DFT results

We ran ωB97M-V with measured sublimation enthalpies on the reaction Mo((CH3)3CN)2(N(CH3)2)2(g) + 6 O2(g) → Mo(s) + 12 CO(g) + 15 H2(g) + 2 N2(g) (remark: this method missed its lab check) and found that its ΔH_298K for the reaction is -12.20 eV. When the reaction Ru(EtCp)2(g) + 14 NH3(g) → Ru(s) + 14 HCN(g) + 23 H2(g) is calculated with ωB97M-V with measured sublimation enthalpies (remark: this method missed its lab check), the ΔH_298K for the reaction is 26.39 eV. We ran CCSD(T) with measured sublimation enthalpies on the reaction Rh(Me-amd)(CO)2(g) + 6 N2O(g) → Rh(s) + 4 CO2(g) + 2 HCN(g) + 7/2 H2(g) + 6 N2(g) (Me-amd: N,N'-dimethylacetamidinate) and found that its ΔH_298K for the reaction is -16.52 eV. We ran ωB97M-V with measured sublimation enthalpies on the reaction 1/6 AlH3(N(CH3)3)(g) + IrCl(CO)3(g) → Ir(s) + 1/6 AlCl3(g) + 1/6 N(CH3)3(g) + 3 CO(g) + 1/2 HCl(g) (remark: this method missed its lab check) and found that its ΔH_298K for the reaction is 0.55 eV. When the reaction MoH2Cp2(g) + Si2H6(g) → MoSi2(s) + CpH(g) + 5/2 C2H2(g) + 7/2 H2(g) is calculated with ωB97M-V with measured sublimation enthalpies and rev-vdW-DF2's formation energy of the solid (remark: this method missed its lab check), the ΔH_298K for the reaction is 2.47 eV. When the reaction NiCp2(g) + 6 SiH2Cl2(g) → NiSi2(s) + 2 CpH(g) + 4 SiHCl3(g) + 3 H2(g) is calculated with ωB97M(2) with measured sublimation enthalpies and rev-vdW-DF2's formation energy of the solid (remark: the same calculation in ωB97M-V missed its lab check), the ΔH_298K for the reaction is -1.40 eV.